Calculated properties

Hf2SnTiO8 (Cmm2, No. 35) was studied in PBEsol+U, where its calculated smallest direct gap equals 2.450 eV.

MnMgC2O6 (R-3, No. 148) was studied in r2SCAN (remark: without LO-TO splitting), where its highest zone-center phonon equals 1441 cm-1.

Within LDA, HfZrGe2 (P4/mmm) is found to have a lowest optical phonon at the zone centre (negative if imaginary) of 85.97 cm⁻¹.

Within PBEsol, SbSAt (P21/m) is found to have a lowest optical phonon at the zone centre (negative if imaginary) of 38.59 cm⁻¹.